DFT results

Compound; Space group; Theory; Remark; Direction-averaged hole mass m_h (harmonic mean) [m_0]
YInHf2O7 (yttrium indium hafnium oxide); Imma, No. 74; HSE; doubtful; 1.188